TASK predicts that V_O + F near the interface of o-Hf0.5Zr0.5O2(100) on amorphous SiO2 (distance from interface 1 into the amorphous SiO2: 1.9 Å) (remark: one site in one model; the same calculation in HSE06 missed its lab check) has a transition level above valence band of orthorhombic Hf0.5Zr0.5O2 (+1/-1) of 2.75 eV.